| formula | symmetry | case | functional | remark | surface energy σ [J/m²] |
|---|---|---|---|---|---|
| BaAgInP2 | C2/m | (110) surface, 8.1 Å film | PBEsol | - | 0.60 |
| CuBaBSe₃(001) surface | C2/m, #12 | 14.1-Å-thick slab | r2SCAN+D4+SOC | doubtful: it includes the strain energy of another functional's geometry | 0.25 |